Simulation summary

DFT-r2SCAN run on MnFe2Pd3 in P4/mmm, on the lattice of MnFe2Co3 finished: magnetic moment per atom = 1.86 μB per atom
DFT-r2SCAN run on TiNb2Mn3 in P4/mmm, -0.5% uniaxial strain along [100] finished: magnetic moment per atom = 0.08 μB per atom
EAM (force field) run on CoPtNi2 in F222 finished: volume per atom = 11.6 A^3/atom
DFT-PBEsol run on K2BiOF5 in I4mm finished: volume per atom = 18.9 A^3/atom
DFT (LDA) run on ScPt₂Ni in Cmmm finished: magnetic moment per atom = 0.00 μB per atom
DFT-PBEsol run on GaPS₂Se₂ in C2 finished: ε_s = 10.0
DD-RSH-CAM run on BiSbSe₃ in P2₁/m finished: calculated lowest direct band-gap energy E_dir = 0.998 eV
GW (G0W0@HSE06) run on InPS₃Se in P1, +3% axial strain along [001] at fixed cross-section finished: calculated energy gap = 3.76 eV
DFT-PBEsol run on TaMo₂Cu₆Al₃ in Cmmm finished: E_form = -0.07 eV per atom
DFT-r2SCAN run on Cd₂PAt in I4̄2d (remark: doubtful) finished: mean high-frequency relative permittivity = 7.073, isotropically averaged refractive index n(λ → ∞) = 2.659
rVV10 run on Hf₂WSb in P4/mmm finished: electronic density of states near the Fermi level (within about 0.2 eV) = 0.743 states/eV per atom, Fermi-surface average of v_F = 3.971 10⁵ m/s
DFT-r2SCAN run on V₂CAl in R3̄m finished: ab-plane ρ × λ = 9.049 10⁻¹⁶ Ω m², ρλ along the c-axis = 10.41 10⁻¹⁶ Ω m²